Computed values

Cl substituting for Ni at the (101) twin boundary in MnP-type NiSi, 0.99 solute atoms per nm² / r2SCAN meta-GGA (remark: a lower structure may exist) / closest Cl-Ni approach: 2.22 Å / Bader-analysis charge state of the chlorine solute (negative = electrons gained): -0.59 e / change in grain boundary normal expansion with respect to the clean boundary: 0.08 Å